Calculated properties

When trigonal Mg2PbS3 (magnesium lead sulfide) in P-3m1, #164 ((0001) biaxial strain, ε = -1%) is calculated with PET-OMAD-S (machine-learned potential), the strain-induced change in total energy is 1.619 meV atom⁻¹ and the average of the two in-plane principal stresses (tension taken as positive) is -1.300 GPa.
When hexagonal Zr4AsC2S in P-6m2, #187 is calculated with DFT-r2SCAN, the phonon-limited basal-plane resistivity at 300 K is 24.57 micro-ohm cm, the e-ph resistivity at 300 K (I ∥ c) is 87.15 micro-ohm cm, the e-ph coupling constant is 0.384 and the electronic mean free path ℓ at 300 K is 5.963 nm.